DFT results

When GaIn2 [Fmmm] (Fmmm configuration) is calculated with PBEsol, the lattice parameter along the a axis is 4.669 angstrom, the b-axis length is 4.685 angstrom, the unit cell dimension c is 12.59 angstrom, the ρ is 7.220 g/cm^3 and the average nearest-neighbour interatomic distance is 3.061 angstrom.

We ran PBE on anti-NiAs-type niobium nitride (pressure: 10 GPa) and found that its lattice parameter along the a axis is 2.953 angstrom, its unit cell dimension c is 5.509 angstrom, its ρ is 8.532 g/cm^3, its average nearest-neighbour interatomic distance is 2.192 angstrom, its shortest N–neighbor distance in the first coordination shell is 2.192 angstrom and its first-shell N bond distance (max.) is 2.192 angstrom. Experiment gives NbN (phase not stated) at ambient pressure a density of 8.4 g/cm³ (298 K). Experiment gives NbN (δ (NbN II), hexagonal, P63/mmc) at ambient pressure a = 2.968, c = 5.535 Å (X-ray powder diffraction).